r2SCAN meta-GGA run on HfSiO4 (space group I41/amd), Na on Si's site (remark: this charge state isn't settled) finished: sodium Bader net charge at a total defect charge of +1 = 0.85 e